DFT results

With GGA-PBE, we obtain for Ni4PtGeSi2 (Pmm2, no. 25) (superlattice with 2/2 periodicity) a heat of formation of -0.30 eV per atom.
With PET-OMAD-S (machine-learned potential), we obtain for In2AlBN4 (P3m1, no. 156) (superlattice with 2/2 periodicity) a heat of formation of -0.26 eV per atom.
With DFT-LDA, we obtain for Pb2Si2CGe3 (Pmm2, no. 25) (remark: doubtful: it includes the strain energy of another functional's geometry) a heat of formation of 0.38 eV per atom.
Calculations on ordered Ta0.5Nb0.5WCN (Pmm2, no. 25) (superlattice with 1/1 periodicity) with GGA-PBEsol yield a heat of formation of -0.77 eV per atom.
With MACE-MPA-0 (machine-learned potential), we obtain for ordered Mg0.5Zn0.5S0.25Se0.5Te0.25 (P-42_1m, no. 113) (superlattice with 2/2 periodicity) a heat of formation of -0.92 eV per atom.
With PET-OMat-S (machine-learned potential), we obtain for CoNiGeSi (Pmm2, no. 25) (remark: doubtful: it relaxed to a cell whose proportions differ from the given one's by over 8%) a heat of formation of -0.27 eV per atom.
With MACE-MPA-0 (machine-learned potential), we obtain for YBiSc2O6 (P-6m2, no. 187) (superlattice with 2/2 periodicity) a heat of formation of -3.07 eV per atom.
With GGA-PBEsol, we obtain for AgLi2Sb (Fm-3m, no. 225) (remark: doubtful: the cell's symmetry or starting geometry may have kept it from a lower structure) a heat of formation of -0.42 eV per atom.
With GGA-PBEsol, we obtain for MgVAsP (P-6m2, no. 187) (superlattice with 2/2 periodicity) (remark: doubtful: it includes the strain energy of another functional's geometry) a heat of formation of -0.45 eV per atom.
With DFT-LDA, we obtain for ordered TaAs0.5P0.5 (Imm2, no. 44) (remark: doubtful: it includes the strain energy of another functional's geometry) a heat of formation of -0.81 eV per atom.
Calculations on a 2D form of SbGaSe2S with DFT-LDA yield a heat of formation of -0.31 eV per atom.
With GGA-PBE, we obtain for NiPd (P-3m1, no. 164) (superlattice with 2/2 periodicity) a heat of formation of 0.08 eV per atom.